Computed values

PBEsol predicts that hydrogen in an interstitial position in rutile GeO2 (in the lowest-lying minimum on its diffusion path) (remark: not checked against measurements) has a lowest principal value of the elastic dipole tensor for q = +1, EF = E_VBM (positive = expansive) of -2.1 eV, a middle eigenvalue of the elastic dipole tensor, charge state +1, EF at the valence band maximum (positive for lattice expansion) of 3.8 eV and a maximum eigenvalue of the elastic dipole tensor Pij for q = +1 and EF = E_VBM (positive = expansive) of 10.4 eV.
DD-r2SCAN gives a zirconium–oxygen divacancy in zircon (ZrSiO4) (lowest-energy configuration for each charge state) (remark: not checked against measurements) a lowest eigenvalue of the elastic dipole tensor in charge state 0 (positive for lattice expansion) of -5.4 eV, a middle principal value of the elastic dipole tensor Pij at q = 0 (positive = expands the crystal) of 9.7 eV and a P1 in the 0 charge state (elastic dipole principal values ordered P1 ≥ P2 ≥ P3, positive for dilatation of the crystal) of 21.8 eV.